Simulation summary

With r2SCAN, we obtain for LiBa5Au (P-6m2, no. 187) a largest atom-resolved magnetic moment of 0.09 μB and a magnetization of 0.01 T.

Calculations on ScZrTc (I4mm, no. 107) with r2SCAN+rVV10 (remark: the magnetic order is undecided) yield a largest atom-resolved magnetic moment of 0.11 μB, a magnetization of 0.06 T, an abs(P(E_F)) of 41 % and a magnetic energy difference ΔE = E_other − E_FM (lowest-energy other order) of 2 meV per magnetic atom.

With r2SCAN, we obtain for NaIrO3 (R-3c, no. 167) (remark: the magnetic order is undecided) a largest atom-resolved magnetic moment of 0.48 μB, a magnetization of 0.00 T and an abs(P(E_F)) of 0.0 %.

With r2SCAN+rVV10, we obtain for Cd5SbTe4 (I-4m2, no. 119) a largest atom-resolved magnetic moment of 0.13 μB, a magnetization of 0.01 T, an abs(P(E_F)) of 0.0 % and a magnetic energy difference ΔE = E_other − E_FM (lowest-energy other order) of 11 meV per magnetic atom.

Calculations on Cs2WBr6 (Fm-3m, no. 225) with r2SCAN+rVV10 yield a largest atom-resolved magnetic moment of 1.29 μB and a magnetization of 0.00 T.

With r2SCAN, we obtain for TiMo (Fd-3m) a largest atom-resolved magnetic moment of 0.80 μB, a magnetization of 0.37 T, an abs(P(E_F)) of 27 % and a magnetic energy difference ΔE = E_other − E_FM (lowest-energy other order) of 12 meV per magnetic atom.

Calculations on BaHoCo2O6 (R3, no. 146) with PBEsol (remark: 4f moments left out) yield a largest atom-resolved magnetic moment of 1.45 μB, a magnetization of 0.40 T, an abs(P(E_F)) of 76 % and a magnetic energy difference ΔE = E_other − E_FM (lowest-energy other order) of 18 meV per magnetic atom.

Calculations on CdPdIr2O6 (Cmmm, no. 65) with r2SCAN (remark: the magnetic order is undecided) yield a largest atom-resolved magnetic moment of 0.30 μB, a magnetization of 0.00 T, an abs(P(E_F)) of 0.0 % and a magnetic energy difference ΔE = E_other − E_FM (lowest-energy other order) of -4 meV per magnetic atom.

Calculations on Li2MoF4 (C2/m, no. 12) with r2SCAN+U yield a largest atom-resolved magnetic moment of 1.92 μB, a magnetization of 0.00 T and a magnetic energy difference ΔE = E_other − E_FM (lowest-energy other order) of -428 meV per magnetic atom.

With r2SCAN+rVV10, we obtain for Sr2CuO3 (Immm, no. 71) a largest atom-resolved magnetic moment of 0.46 μB, a magnetization of 0.00 T and a magnetic energy difference ΔE = E_other − E_FM (lowest-energy other order) of -74 meV per magnetic atom. Experiment gives Sr2CuO3 (Immm) an ordered moment of 0.06 μB (for Cu).

Calculations on alpha-Sr2VO4 (I4/mmm) with r2SCAN+U yield a largest atom-resolved magnetic moment of 0.77 μB, a magnetization of 0.00 T and a magnetic energy difference ΔE = E_other − E_FM (lowest-energy other order) of -11 meV per magnetic atom.

Calculations on TiCrC2 (P63/mmc, no. 194) with r2SCAN (remark: the magnetic order is undecided) yield a largest atom-resolved magnetic moment of 0.32 μB, an abs(P(E_F)) of 0.0 % and a magnetic energy difference ΔE = E_other − E_FM (lowest-energy other order) of 0.0 meV per magnetic atom.